* 4H-SiC, In at the Si position, 4H polytype, charge 0, spin 1/2, on the hexagonal site of Si, about C1 symmetry, nucleus: C with 3 Si at 1.85 to 1.86 Å and 1 In at 2.18 Å, with the most spin: HSE06 isotropic ¹³C hyperfine coupling a 28.1 MHz, axial ¹³C hyperfine coupling b (A∥ = a + 2b) 30.4 MHz, net spin on the atom (in its Voronoi cell) 0.312 electrons, net s spin on the atom (in its PAW sphere) 0.010 electrons, net p spin on the atom (in its PAW sphere) 0.172 electrons
* C (Fd-3m), F on C's site, charge +2, spin 1/2, about C3v symmetry, nucleus: C with 1 F at 1.46 Å and 3 C at 1.51 Å, 2.93 Å from the atom with the most spin: r²SCAN on HSE06 geometries (remark: in a test radical the isotropic part was over 25% off the all-electron value) isotropic ¹³C hyperfine coupling a 15.3 MHz, axial ¹³C hyperfine coupling b (A∥ = a + 2b) 6.23 MHz